Calculated properties

N12 gives ScSbSe3 (#11) an average electron effective mass of 0.61 m_e.
r²SCAN predicts that K3LuTa2O8 (#164) has an average electron effective mass of 0.53 m_e.
r²SCAN gives CaLaAgTe3 (P21/m) an average electron effective mass of 0.43 m_e.
rSCAN gives Pb3CdSn2S6 (#38) (remark: doubtful: the gap is so narrow that the bands may be inverted) an average electron effective mass of 0.34 m_e.
HSEsol gives Ba3Cd3SbAs2H3 (R3) an average electron effective mass of 0.27 m_e.
SCAN+rVV10 gives RbY2TlTe4 (P-6m2) an average electron effective mass of 0.55 m_e.
WC gives Sr2Cu3AgTe4 (#21) an average electron effective mass of 0.23 m_e.
rev-vdW-DF2 predicts that ScClIBr (#5) (remark: doubtful) has an average electron effective mass of 1.62 m_e.
vdW-DF-cx gives SnPbAuCl7 (#1) (remark: doubtful) an average electron effective mass of 2.11 m_e.
r²SCAN gives LiMgSb (P63mc) (remark: doubtful) an average electron effective mass of 0.42 m_e.
r²SCAN gives ZrSn2O6 (#162) an average electron effective mass of 0.40 m_e.
LAK predicts that B2NP (#115) has an average electron effective mass of 0.34 m_e.
r²SCAN gives Lu4C3 (#220) an average electron effective mass of 0.19 m_e.
PBEsol predicts that ScPO4 (Cmmm) has an average electron effective mass of 0.52 m_e.
r²SCAN+D3(BJ) gives Rb2VF4 (#139) an average electron effective mass of 0.51 m_e.
mBEEF predicts that K2YBiSe4 (P2/m) has an average electron effective mass of 0.38 m_e.